DFT results

formula & symmetry & method & result \\
\hline
HfCrSi & P-62m & r2SCAN meta-GGA & sizes of spin moments (with spin-orbit coupling, Hf) 0.23 μB; sizes of spin moments (with spin-orbit coupling, Cr) 2.08 μB; net spin moment (with spin-orbit coupling) 1.75 μB per formula unit \\
Na4Np3TaN8 & R-3m & r2SCAN meta-GGA & sizes of spin moments (with spin-orbit coupling, Np) 1.78 μB; sizes of spin moments (with spin-orbit coupling, N) 0.11 μB; net spin moment (with spin-orbit coupling) 5.62 μB per formula unit \\
FeAu4 & I4/mmm & r2SCAN meta-GGA & sizes of spin moments (with spin-orbit coupling, Fe) 3.30 μB; net spin moment (with spin-orbit coupling) 3.29 μB per formula unit \\
Mg3MnAu12 & P4/mmm & r2SCAN meta-GGA & sizes of spin moments (with spin-orbit coupling, Mn) 4.40 μB \\